amorphous InGaZnO4, O atom (bonded to 3 In and 1 Ga; 2.72 Å from the defect) at interstitial H (charge -1; as a hydroxyl; nearest metals Zn at 2.5 Å, Ga at 2.6 Å, Ga at 2.6 Å, Zn at 2.7 Å and In at 3.0 Å) | DFT-r2SCAN (remark: not checked against measurements; a learned potential made the glass; it may ionize in a larger cell; metals trap two of the electrons, and in HSE06 such forms are almost never as stable as charge +1; includes a lasting rearrangement of the glass; without the cell's charged background, about 0.2 eV higher per unit of positive charge; with the core hole its sign may differ) | ΔE$_{B}$(O 1s, initial state) with respect to the pristine-film O average: 0.07 eV | initial-state O 1s core-level shift (CLS) from the same atom's binding energy in the pristine structure: 0.01 eV
amorphous In-Ga-Zn-O (In:Ga:Zn = 2:2:1), O atom (bonded to 2 Ga and 1 Zn; 3.03 Å from the defect) at interstitial H (charge +1; as a hydroxyl; nearest metals Ga at 2.3 Å, Zn at 2.6 Å, Ga at 2.9 Å, In at 3.1 Å and Ga at 3.2 Å) | DFT-r2SCAN (remark: not checked against measurements; a learned potential made the glass; includes a lasting rearrangement of the glass; without the cell's charged background, about 0.2 eV higher per unit of positive charge; with the core hole its sign may differ) | ΔE$_{B}$(O 1s, initial state) with respect to the pristine-film O average: 0.42 eV | initial-state O 1s core-level shift (CLS) from the same atom's binding energy in the pristine structure: -0.04 eV